DFT results

rev-vdW-DF2 + harmonic transition-state theory predicts that S out-diffusion at the Pd(111) surface (1.7 S atoms/nm², from its most stable site up to 2.15 Å deep to that on the surface) (remark: not checked against measurements; a host atom moved far off its site) has a log₁₀[k(200 °C)/s⁻¹] of 8.5, a log₁₀[k(300 °C)/s⁻¹] of 9.3 and a log₁₀[k(400 °C)/s⁻¹] of 9.8.

DFT-HSE06 predicts that a Co–Sn defect pair (Coᵢ–Sn_Si) in Si (charge +1, spin 1, about C2v symmetry, nucleus: Sn with 4 Si at 2.52 to 2.57 Å and 1 Co at 2.85 Å, part of the defect, 2.85 Å from the atom with the most spin) (remark: rough, as it's sensitive to the k-mesh; the isotropic part lacks core polarization) has a tin-119 hyperfine tensor eigenvalue with the smallest absolute value of -35.9 MHz, a principal ¹¹⁹Sn hyperfine coupling constant of intermediate magnitude of -37.4 MHz and an A(¹¹⁹Sn) principal value (largest in magnitude) of -46.6 MHz.